Computed values

Compound  System  Functional  Remark  Transition-state destabilisation relative to the clean surface, both energies referenced to the gas (positive = less stable) [eV]
H abstraction from H2O* to give OH* and H* on Ru(0001) bearing 1.3 PhEt per nm²  1.59 nm² cell, PhEt: ethylbenzene  r²SCAN+rVV10//rev-vdW-DF2  the same calculation in rev-vdW-DF2 missed its lab check on clean surfaces' barriers; the clean surface's cell may differ in width  -0.16
MoCl5* → MoCl4* + Cl* on Mo(110) precovered with 23.2 B/nm²  cell cross-section 1.12 nm^2  rev-vdW-DF2  this method missed its lab check on clean surfaces' barriers; the clean surface's value is doubtful; the saddle is mainly another motion than the bond's breaking; it binds differently on the clean surface; further bonds break past the saddle  5.25